Calculated properties

DFT-r2SCAN predicts that a sheet of ZrSSe has a calculated bandgap of 0.77 eV. DFT-r2SCAN predicts that bismuth tantalate (space group No. 88) (remark: doubtful: it includes the strain energy of another functional's geometry) has a total-energy difference E − E_Cmmm of -122.5 meV per atom. LDA+U gives TaNbO5 (space group No. 107) a mean atomic volume of 18.4 Å^3/atom. DFT-PBE predicts that Ba2Ca2Fe2Al3 (space group No. 194) has a maximum spin magnetic moment on a single atom of 2.450 μB. DFT-PBE predicts that Cs4BiNbI12 (space group No. 166) has a calculated bandgap of 0.39 eV. DFT-PBEsol gives GaVC2 (space group No. 186) a conduction-band effective mass of 0.76 m₀. PBE+U gives ordered Mg0.75Zn0.25O (space group No. 221) (+0.5% uniaxial strain along [110]) a mean atomic volume of 9.8 Å^3/atom. HSE06@PBE gives caesium calcium bromide (space group No. 194) a calculated bandgap of 5.43 eV.